r²SCAN+rVV10 run on a 3-atom Pd cluster on bare GaAs(110) (remark: this method missed its lab check; reactions weren't searched for, so a lower one may exist) finished: relative energy of the surface-bond-cleaving geometry versus the lowest-lying intact geometry = -0.33 eV
r²SCAN+rVV10 run on Au_6/InP(110) (clean surface) (remark: this method missed its lab check; reactions weren't searched for, so a lower one may exist) finished: relative energy of the surface-bond-cleaving geometry versus the lowest-lying intact geometry = -0.92 eV
r²SCAN+rVV10 run on Fe_2 on NH-terminated TiN(111), NH filling every site of the next N layer (remark: an idealized termination; this method missed its lab check; reactions weren't searched for, so a lower one may exist) finished: relative energy of the surface-bond-cleaving geometry versus the lowest-lying intact geometry = -1.34 eV